parallel-stacked BN bilayer with the top-layer anions directly above the bottom-layer cations, +1% equibiaxial strain, bottom-up stacking notation, uppercase anions by rev-vdW-DF2 with spin-orbit coupling (remark: not checked against measurements) → valence band maximum relative to the vacuum above (at K) -5.934 eV, share of the valence band maximum on layer 1 from the bottom 100 %, share of the valence band maximum on layer 2 from the bottom 0.00 %, conduction band minimum relative to the vacuum above (at M) -1.541 eV, share of the conduction band minimum on layer 1 from the bottom 36 %, share of the conduction band minimum on layer 2 from the bottom 64 %
otherwise clean silicon(001)-2×1, strained by +3.0% in-plane, reaction H* + H* → H2(g) (recombinative desorption) at neighbouring atoms of two dimers in one row (Si-H and Si-H), lateral cell area of 2.51 nm² by RPBE//r2SCAN+rVV10 (remark: r2SCAN+rVV10 missed its lab check on barriers; a bare dimer is flat rather than buckled in some state; on this stretched face a flat dimer may be lower) → activation barrier 2.01 eV, reverse barrier (from the adsorbed products) 0.27 eV